amorphous Al2SiO5, reaction Al-O + H2 → Al-H + H-O of one molecule with one Al-O bond, at one 1.74 Å bond picked as typical, with the attacked Al bonded to 4 O, and the leaving O to 3 Al at angles of 100° and 129° to the bond, with the molecule beside it, before it reacts | r2SCAN+rVV10 (remark: a learned potential made the glass) | Bader charge of the attacked Al: 2.50 e | Bader charge of the leaving O: -1.65 e | Bader charge of the molecule's attacking H: 0.07 e | Bader charge of the transferred H: -0.12 e
a-Al3O3N, reaction Al-N + H2 → Al-H + H-N of one molecule with one Al-N bond, at one 1.89 Å bond picked as typical, with the attacked Al bonded to 1 O and 3 N, and the leaving N to 4 Al at angles of 82°, 88° and 114° to the bond, with the molecule beside it, before it reacts | r2SCAN+rVV10 (remark: a learned potential made the glass) | Bader charge of the attacked Al: 2.42 e | Bader charge of the leaving N: -2.36 e | Bader charge of the molecule's attacking H: -0.12 e | Bader charge of the transferred H: 0.00 e
a-HfAl2O5, reaction Al-O + H2 → Al-H + H-O of one molecule with one Al-O bond, at one 1.79 Å bond picked as typical, with the attacked Al bonded to 4 O, and the leaving O to 2 Al and 2 Hf at angles of 107°, 109° and 110° to the bond, with the molecule beside it, before it reacts | r2SCAN+rVV10 (remark: a learned potential made the glass; other bonds change too) | Bader charge of the attacked Al: 2.49 e | Bader charge of the leaving O: -1.56 e | Bader charge of the molecule's attacking H: -0.18 e | Bader charge of the transferred H: 0.12 e